DFT results

ωB97M(2)//PBE0-D3(BJ) predicts that the gas-phase reaction Sb(OiPr)3 + H2O → Sb(OH)(OiPr)2 + iPrOH (remark: not checked against measurements) has a ΔH_rxn at 298 K of 4.3 kJ/mol.

PBE0-D3(BJ)//ωB97X-D3(BJ) predicts that gas-phase abstraction from ScBr3 by SiH3 to form ScBr2 and SiH3Br (remark: the same calculation in ωB97M-V missed its lab check on transition metals' reaction enthalpies) has a Δ_rH(298 K) of 45.8 kJ/mol.

ωB97M-V//PBE0-D3(BJ) gives the gas-phase reaction Ru(EtCp)Et(CO)2 → Ru(EtCp)H(CO)2 + C2H4 (remark: not checked against measurements) a ΔH_rxn at 298 K of 57.4 kJ/mol, a ΔG (298 K, 1 bar) of 9 kJ/mol, a ΔG (500 K, 1 bar) of -25 kJ/mol and a ΔG (700 K, 1 bar) of -59 kJ/mol.

ωB97M-V//PBE0-D3(BJ) gives the gas-phase reaction AlH2(OSiMe3) → AlH + SiMe3(OH) (remark: not checked against measurements) a ΔH_rxn at 298 K of 269.8 kJ/mol, a ΔG (298 K, 1 bar) of 233 kJ/mol, a ΔG (500 K, 1 bar) of 206 kJ/mol and a ΔG (700 K, 1 bar) of 178 kJ/mol.